DFT results

With r²SCAN, we obtain for K2CdTl3 (Cm) an E_form of -0.17 eV per atom.
Calculations on Sc12PdIn3 (P4/mmm, #123) with r²SCAN yield an E_form of -0.34 eV per atom.
Calculations on ordered CaHf0.5Zr0.5N2 (P2/m, #10) with r²SCAN yield an E_form of -1.79 eV per atom.
With r²SCAN, we obtain for Cr2Pd2C (R-3m) an E_form of -0.02 eV per atom.
With r²SCAN, we obtain for Y2Pt5Ga (I4mm) an E_form of -1.02 eV per atom.
With r²SCAN, we obtain for arcanite (dipotassium sulfate) an E_form of -2.05 eV per atom. When it is measured, the formation enthalpy is -1437.8 kJ/mol, or -2.1288 eV/atom (arcanite, 298 K).
Calculations on Fe2VSe4 (Cm, #8) with r²SCAN yield an E_form of -0.57 eV per atom.
Calculations on C12H8MoN2O4Zn (P2_1/m, #11) with r2SCAN+rVV10 yield an E_form of -0.41 eV per atom.
Calculations on Ag2Fe2Cl7 (P2_1, #4) with r2SCAN+U+rVV10 yield an E_form of -0.88 eV per atom.
With r²SCAN, we obtain for apatite-type Ba5Os3O15Cl an E_form of -2.15 eV per atom.
With r²SCAN, we obtain for CeRuH6 (R-3m, #166) an E_form of -0.34 eV per atom.
With r²SCAN, we obtain for Ti2Fe2Co2GaAl (P-4m2) an E_form of -0.41 eV per atom.
With r2SCAN+U, we obtain for CsTlNpF6 (P312, #149) an E_form of -3.29 eV per atom.
With r2SCAN+rVV10, we obtain for Rb2OsO3 (P6_3/m, #176) an E_form of -1.42 eV per atom.
Calculations on NH4VP2O7 (P2_1/c, #14) with r2SCAN+U yield an E_form of -1.88 eV per atom.
With r²SCAN, we obtain for RbGa3P6O20 (C222_1, #20) an E_form of -2.34 eV per atom.
With r2SCAN+U+rVV10, we obtain for NaTl3MnCl6 (R-3c, #167) an E_form of -1.47 eV per atom.
Calculations on Na3BiPu2Se6 (C2/m, #12) with r2SCAN+rVV10 yield an E_form of -1.46 eV per atom.
Calculations on Pd2CuP (Pnma) with r²SCAN yield an E_form of -0.35 eV per atom.
With r2SCAN+rVV10, we obtain for NaTlPb2I6 (R3) an E_form of -0.83 eV per atom.
With r²SCAN, we obtain for LaPd4Zn (Cmmm, #65) an E_form of -0.75 eV per atom.
Calculations on La2YTe3 (Immm, #71) with r2SCAN+rVV10 yield an E_form of -1.74 eV per atom.
Calculations on WH (P63/mmc) with r²SCAN yield an E_form of 0.19 eV per atom.
With r²SCAN, we obtain for Sc4C2Se (Cmcm, #63) an E_form of -1.03 eV per atom.
Calculations on HfMoSn (I4mm) with r²SCAN yield an E_form of -0.18 eV per atom.
With r²SCAN, we obtain for Ba3Ag3Au2 (Cmcm, #63) an E_form of -0.51 eV per atom.
Calculations on Na2BaCuV2O8 (C2/c, #15) with r²SCAN yield an E_form of -2.43 eV per atom.
Calculations on CsLaI4 (Cmc2_1, #36) with r2SCAN+rVV10 yield an E_form of -1.72 eV per atom.
With r2SCAN+U, we obtain for NaCu3F7 (C2/c) an E_form of -2.09 eV per atom.
Calculations on BaCuPd2F8 (P-1, #2) with r2SCAN+U yield an E_form of -2.18 eV per atom.
With r²SCAN, we obtain for Ca2Al (C2/m, #12) an E_form of -0.17 eV per atom.
With r²SCAN, we obtain for MgTiIrPt (I-4m2, #119) an E_form of -0.89 eV per atom.